Calculated properties

crystal  symmetry  system  functional  remark  result
amorphous In-Ga oxide (In:Ga = 1:5)  -  Ga atom (bonded to 5 O; 3.56 Å from the defect) at an O vacancy holding two H (charge +2; as one H on metal and a hydroxyl; the missing O was bonded to 3 Ga; nearest metals Ga at 2.0 Å, Ga at 2.2 Å, Ga at 2.6 Å, Ga at 3.2 Å and Ga at 3.4 Å)  HSE06 on r2SCAN geometries  such values missed their lab check; a learned potential made the glass  nuclear quadrupole coupling constant C_Q of ⁷¹Ga 23.8 MHz
H2SO4-mediated Si–O bond hydrolysis in Si(OSiH3)2F–OSiH3 (SiO2 cluster model) in water  -  3 further explicit waters, etchant at 1 mol/L, its parts already together, associative path  PBE0-D3(BJ)/SMD//B3LYP-D4  this method missed its lab check  Gibbs free energy barrier at 25 °C (largest rise from the reactants or any preceding minimum) 74.4 kJ mol⁻¹; log10(k_Eyring/s⁻¹) per bond at 25 °C with 1 mol/L pre-associated etchant -0.2
orthorhombic disilicon dinitride oxide  Cmc21  Sn_Si, net spin 0 μB at charge 0 and 1 μB at charge -1  HISS  one charge is never the lowest (negative U); this method missed its lab check  trap level Et − Ev (−/0) 5.82 eV; trap depth Ec − Et (−/0) 1.61 eV
gaseous SiMe3(OMe)  -  name: methoxytrimethylsilane  ωB97X-D3(BJ)  -  shortest center-to-ligand Si-C distance 1.861 Å; center-to-ligand d_max(Si–C) 1.871 Å; Si–O separation 1.659 Å; smallest C–Si–C bond angle 109 deg; maximum C–Si–C valence angle 111 deg; smallest carbon–silicon–oxygen angle 105 deg
Br adatom on clean W(110)  -  coverage 0.88 per nm²  r2SCAN+rVV10  this method missed its lab check  adsorption energy, defined as E(adsorbate/surface) − E(surface) − E(free adsorbate) -4.10 eV; E(adsorbate/surface) − E(surface) − ½E(Br2) -2.94 eV
ZrO2:Gd,F (P21/c monoclinic) with 6.25% cation-site Gd and 3.12% anion-site F  -  stress-free, one quasi-random Zr30Gd2O62F2 cell  HSE06 hybrid DFT  not checked against measurements; 4f levels left out  calculated energy band gap (counting any defect levels) 5.40 eV
dicobalt hexacarbonyl tert-butylacetylene adsorbed on bare Si(100), with buckled dimers (p(2×2))  -  coverage 0.42 per nm², intact  r2SCAN+rVV10  this method missed its lab check; partly dissociated, with a bond stretched by over 18%  adsorption energy, defined as E(adsorbate/surface) − E(surface) − E(free adsorbate) -2.45 eV
In-Ga-Zn oxide (amorphous, 3:2:1 metal atomic ratio)  -  O atom (bonded to 3 In and 1 Zn; 3.95 Å from the defect) at an O vacancy holding one H (charge +1; as H on metal; the missing O was bonded to 3 In and 1 Ga; nearest metals Ga at 2.1 Å, In at 2.2 Å, In at 2.3 Å, In at 2.6 Å and Zn at 3.6 Å)  LAK on r2SCAN geometries  such values missed their lab check; a learned potential made the glass  ¹⁷O C_Q 3.24 MHz
AlHI2/Mo(110)  -  -  detailed balance with unit sticking on rev-vdW-DF2  this method missed its lab check on binding energies; a bond is so stretched that an adsorbate may be little more than its pieces; some starts fell apart, so it may be short-lived  log10 of the desorption rate constant in s⁻¹ at 200 °C -26.8; log10 of the desorption rate constant in s⁻¹ at 300 °C -19.2; log10 of the desorption rate constant in s⁻¹ at 400 °C -13.8
cluster of 3 In atoms on adsorbate-free tetragonal W2N(001) isostructural with β-Mo2N  -  unreacted with the surface  DFT (PBEsol)  the same calculation in r2SCAN+rVV10 missed its lab check; the surface is metastable, as it has a lower form  energy of the heaped or upright form less the flat-lying form 0.74 eV
polar orthorhombic HfO2 (space group Pca2₁)  -  (111) film at -3% biaxial strain, single domain, axis 1 the long one and 3 along the polarization as counted from fluorite  r2SCAN+rVV10  not checked against measurements  piezoelectric coefficient e33 -2.07 C m⁻²; piezoelectric coefficient e31 -1.11 C m⁻²; piezoelectric coefficient e32 -1.65 C m⁻²; piezoelectric coefficient e15 -0.10 C m⁻²; piezoelectric coefficient e24 0.73 C m⁻²
cubic nickel monoaluminide  Pm-3m  freestanding 0.42-nm-diameter nanowire oriented along the [111] direction, 6 atoms per repeat, as Al3Ni3  r2SCAN meta-GGA  -  proportion of bulk bonds up to 2.97 Å long missing from the unrelaxed as-cut structure 57 %; undercoordinated atom fraction (as cut, before relaxation) 100 %
AuTlSb  Pna21  r2SCAN structure, axes c < a < b  PBEsol + Boltzmann transport with a constant mean free path  not checked against measurements; without dispersion, so weakly bound layers or chains may lie too far apart  transverse orbital magnetoresistance Δρ/ρ at Bλ = 100 T nm (averaged over three axes) 4.4 %; transverse orbital magnetoresistance Δρ/ρ at Bλ = 1000 T nm (averaged over three axes) 120 %; longitudinal orbital MR ratio [ρ(B) − ρ(0)]/ρ(0) at Bℓ = 100 T nm, three-axis mean 1.4 %; longitudinal orbital MR ratio [ρ(B) − ρ(0)]/ρ(0) at Bℓ = 1000 T nm, three-axis mean 13 %
substitutional Cl on the O site in amorphous In-Zn-O (In:Zn = 1:1)  -  at an O site originally bonded to Zn at 1.95 Å, In at 2.05 Å, In at 2.11 Å, Fermi level at the conduction band minimum, against ½Cl2 and ½O2  r2SCAN meta-GGA  a learned potential made the glass; not checked against measurements; one site in one model; includes a lasting rearrangement of the glass  formation energy in charge state +1 1.10 eV
free-standing rock-salt (Fm-3m) AlN(110) slab with 7 cation layers  -  bare  r2SCAN+rVV10  not checked against measurements; the k-mesh can miss a band edge  electron affinity E_vac − EC (bulk EC, avg. of both faces) 0.07 eV
gas-phase reaction ZrCp(NMe2)3 + H2O → Zr(NMe2)3(OH) + CpH  -  -  transition-state theory on r2SCAN-D4//PBE0-D3(BJ)  not checked against measurements; the barrier from the reactants' complex may be much higher  log10 of the pseudo-first-order rate coefficient (s⁻¹) at 200 °C under 100 Pa of the co-reactant -4.0; log10 of the pseudo-first-order rate coefficient (s⁻¹) at 300 °C under 100 Pa of the co-reactant -2.9; log10 of the pseudo-first-order rate coefficient (s⁻¹) at 400 °C under 100 Pa of the co-reactant -2.1